Calculated properties

Compound & Space group & Functional & Remark & Formation energy [eV/atom] \\
\hline
Co₂Ni₃W₂ & Cmmm, orthorhombic & r²SCAN+rVV10 & doubtful: it includes the strain energy of another functional's geometry & 0.13 \\